Computed values

## orthorhombic NaLaZr2O6 (Amm2)
r2SCAN results
remark: doubtful
electron band mass: 0.81 m₀

## HAlO2, two-dimensional structure, uniaxially strained in-plane by +1.2%, normal to a shortest lattice vector
PBEsol results
electron band mass: 0.66 m₀

## orthorhombic BaPbZr2O6 (Pmm2)
PBE results
electron band mass: 0.63 m₀

## hexagonal ordered Sn0.5Si0.5C (P-6m2)
LDA results
electron band mass: 0.30 m₀

## Ge3Si3N8 (C2)
RPBE+D3 results
electron band mass: 0.37 m₀

## Ti4PdPt3Sn4 (P-43m), +4.5% shear strain between [110] and [001]
SCAN results
electron band mass: 1.49 m₀

## tetragonal InAgSi2O6 (I-42m)
r2SCAN results
electron band mass: 0.39 m₀

## GaAlAs2 (Cm), +1% biaxial strain in the (001) plane
PBEsol results
electron band mass: 0.08 m₀